| compound | case | theory | remark | (+1/0) charge transition level above the VBM of monoclinic HfO2 [eV] | (0/-1) charge transition level above the VBM of monoclinic HfO2 [eV] |
|---|---|---|---|---|---|
| interstitial H near the interface of monoclinic HfO2(001) on amorphous SiO2 | 1.6 Å into the amorphous SiO2 from interface 1, bonded to 1 O at charge +1, bonded to 1 Si at charge -1 | TASK | one site in one model; a metastable level in HSE06; includes a wider rearrangement of the stack; the H stays a proton, with its electrons on the stack's own atoms; the same calculation in HSE06 missed its lab check | 5.46 | 2.54 |